{"compound": "gas-phase dissociative electron attachment e⁻ + ZrCp2Cl → ZrCp2⁻ + Cl", "method": "r2SCAN-D4//ωB97X-D3(BJ)", "remark": "not checked against measurements", "thermochemical threshold at 0 K [eV]": 4.69}
{"compound": "gas-phase reaction MoFCl5 → MoCl5 + F", "method": "r2SCAN-D4//PBE0-D3(BJ)", "bond strength as the dissociation enthalpy at T = 298 K [kJ/mol]": 316.7}
{"compound": "CH₃NC* dissociation into CH₃N* and C* on Mo(321)", "method": "rev-vdW-DF2", "remark": "this method missed its lab check", "activation barrier relative to the adsorbed reactant [eV]": 0.80}
{"compound": "polar orthorhombic (Pca21) ZrO₂ with Al on 12.5% of the cation sites and Nb on 12.5% of the cation sites", "system": "0 GPa, Zr₂₄Al₄Nb₄O₆₄ quasirandom supercell, single configuration", "method": "DFT-LDA", "remark": "not checked against measurements; uncertain, as one strain is very soft", "bulk modulus (Voigt–Reuss–Hill average) [GPa]": 174, "Hill-averaged shear modulus [GPa]": 84}
{"compound": "Rh", "space_group": "Fm3̄m, no. 225", "method": "r2SCAN meta-GGA", "unrelaxed bulk modulus (homogeneous strain, fixed internal coordinates) [GPa]": 282}
{"compound": "excess fluorine atom in a-Ta₃₆Si₁₄N₅₀", "system": "in one cell, at the highest saddle of the easiest endless path, with nearby atoms Si 1.88, Ta 2.07, Si 2.16 Å away", "method": "r2SCAN meta-GGA", "remark": "a learned potential made the glass; no mode is imaginary here, as the unstable one also moves the host", "lowest of the three local vibrational mode (LVM) frequencies of F in the frozen host [1/cm]": 81, "intermediate of the three vibrational eigenfrequencies of the F atom in a static host [1/cm]": 407, "F vib. freq. (highest of 3, fixed host) [1/cm]": 553}
{"compound": "As₂Se₃", "space_group": "C2/m, no. 12", "system": "Ga_As, Wyckoff position 4i, 6-fold coordinated by Se, average bond length 2.68 Å", "method": "DD-RSH-CAM", "remark": "a further charge may be stable; this method missed its lab check", "only stable charge state q [e]": 0.00}
{"compound": "4H-SiC", "system": "Auᵢ, total magnetic moment 1 μB for q = +2 and 0 μB for q = +1, metastable configuration at q = +1", "method": "HSE06 hybrid DFT", "remark": "such values missed their lab check", "lattice relaxation energy in charge state +2, starting from the relaxed structure of charge state +1 [eV]": 0.31, "SHR in charge state +2, from the geometry of charge state +1": 7.5, "1D effective phonon energy ħΩ, charge +2, +2/+1 CCD [meV]": 32, "lattice relaxation energy in charge state +1, starting from the relaxed structure of charge state +2 [eV]": 0.32, "SHR in charge state +1, from the geometry of charge state +2": 7.6, "1D effective phonon energy ħΩ, charge +1, +2/+1 CCD [meV]": 33}
{"compound": "amorphous Si₃N₄ surface with 4.3 NH₂ nm⁻² and 4.3 NH nm⁻²", "system": "(cyclopentadienyl)tris(dimethylamido)hafnium adsorbed on a full inhibitor layer of 2,2,6,6-tetramethyl-3,5-heptanedione (enol) (bound by Hthd + NH2* → C11H19O2* + NH3; 1.7 per nm²), supercell area 1.16 nm², p_gas = 10 Pa", "method": "transition-state theory on optB88-vdW//r2SCAN+rVV10", "remark": "not checked against measurements; one patch of a glass that a learned potential made; the slab has a lower form; with estimated vibrations", "log10 θeq of the intact molecule at 250 °C, neglecting reactions": -6.3}
{"compound": "clean W(110)", "system": "one impact of a neutral 5 eV Cl atom, 0° off normal, aimed 0.1 Å from the uppermost W, initial line of flight 0.10 Å from top W and 1.48 Å from W at depth 2.1 Å, T_sub = 0 K, depth w.r.t. the uppermost host atom (+ below, − above)", "method": "r2SCAN molecular dynamics", "remark": "one trajectory, not a mean", "kinetic energy of the projectile at t = 62.2 fs [eV]": 4.47}
{"compound": "amorphous SiO2 with 4.1 OH per nm²", "system": "etch step (*O)SiF3 + HCl(g) → *OH + SiClF3(g) (HCl breaking the last Si-O back bond; once the site has reacted with 2 HF), at a site where one Si atom starts bonded to F at 1.56, F at 1.57, F at 1.57, O at 1.60 Å, 1.45 nm² cell", "method": "rev-vdW-DF2//r2SCAN+rVV10", "remark": "not checked against measurements; a better way to the gas may need less; one patch of a glass that a learned potential made; one site of one small amorphous model; the surface is metastable, as it has a lower form", "E_des(product) [eV]": 0.33}
{"compound": "dimer-reconstructed Si(100)-(2×1) surface with each dimer atom capped by one H", "system": "etch step (*Si)2(*SiH)SiH + H2O(g) → (*Si)(*SiH)SiH(OH) + *SiH (H2O breaking the Si-Si back bond), 1.18 nm² surface cell", "method": "r2SCAN+rVV10", "equilibrium length of the newly formed Si-O bond in the optimized product structure [angstrom]": 1.66, "equilibrium length of the newly formed Si-H bond in the optimized product structure [angstrom]": 1.49}
{"compound": "clean TiN(100)", "system": "reaction Ru(PhEt)(Et-chd) → Ru(PhEt)* + Et-chd* (Ru(PhEt)(Et-chd) = (1-ethyl-1,4-cyclohexadiene)(ethylbenzene)ruthenium) at a full inhibitor layer of butanethiol (bound by BuSH → C4H9S* + ½ H2; 5.6 per nm²), supercell area 1.78 nm², p_gas = 10 Pa", "method": "transition-state theory on rev-vdW-DF2//r2SCAN+rVV10", "remark": "not checked against measurements; from a constrained structure, not a true saddle; its electronic state is in doubt; the inhibitors move aside, over an unknown barrier; the reference layer relaxed to a lower form; with estimated vibrations", "log10 k_fwd (k_fwd in s⁻¹, adsorbed reactant) at 250 °C": -71.3}
{"compound": "reactant complex of the gas-phase ligand exchange SiH3N(CH3)2 + Al(CH3)3 → SiH2(CH3)(N(CH3)2) + AlH(CH3)2", "system": "multiplicity = 1", "method": "ωB97X-D3(BJ)", "length of the Si–H bond that is cleaved in the reaction [angstrom]": 1.48, "Si-H Mayer bond order (bond broken by the reaction)": 0.96, "length of the Al–C bond that is cleaved in the reaction [angstrom]": 1.98, "Al-C Mayer bond order (bond broken by the reaction)": 1.03, "Si–C distance (bond formed in the reaction) [angstrom]": 3.30, "Mayer bond order of the new Si–C bond made by the reaction": 0.04}
{"compound": "a free-standing (01-11) film of 6 cation layers cut from hexagonal (P-3m1) La2O3", "system": "indexed on a 3.9 × 3.9 × 6.1 Å cell, 2×1 cell, with 3 × (O replaced by NH) on each face per 55 Å² cell", "method": "PBEsol on r2SCAN+rVV10 geometries", "remark": "not checked against measurements; sensitive to the arrangement of H", "absolute value of the vacuum-level discontinuity across the film [eV]": 0.00}
{"compound": "dissociation of an isolated PtBr₃ molecule into PtBr₂ and Br⁻ upon capture of a free electron", "method": "B2GP-PLYP-D3(BJ)//ωB97X-D3(BJ)", "remark": "not checked against measurements", "thermochemical threshold at 0 K [eV]": -1.51}